Calculated properties

Compound & Space group & Case & Method & Result \\
\hline
SrRu2Pb2 & I4/mmm & - & MS2 & volume 24 Å³/atom \\
InGa3Al2N6 & R3 & (11-20) plane strained biaxially by -3%, remaining dimensions unchanged & DFT (r2SCAN) & mean electron mass 0.24 m_e \\
Ni3P2 & P-4m2 & - & hybrid DFT (HSE06) & density of states within about 0.2 eV of the Fermi level 0.408 states/eV per atom \\
RuGaF6 & R-3 & - & DFT (r2SCAN) & net moment 0.1 μB/atom \\
CeRu2CP & Cmcm & (001) plane strained biaxially by +2.25%, remaining dimensions unchanged & DFT (PBEsol) & density of states within about 0.2 eV of the Fermi level 1.330 states/eV per atom; energy relative to the unstrained cell 20.86 meV/atom; mean in-plane stress, positive in tension 9.788 GPa \\
ScInPbCl6 & P312 & uniaxially strained by +1.5% along [0001] & DFT (PBEsol) & volume 31 Å³/atom \\
Sr4Li3AgTe4F4 & I-42m & uniaxial [110] strain of -3%, laterally clamped & CAM-B3LYP & calculated band gap 6.1 eV \\
Sr2Pt4Ga3Al & P-4m2 & uniaxially strained by +2% along [001] & DFT (PBEsol) & volume 19 Å³/atom \\